* RhPt (No. 123): r2SCAN meta-GGA formation energy per atom -0.02 eV per atom
* ZrScAg8 (No. 83): WC formation energy per atom -0.17 eV per atom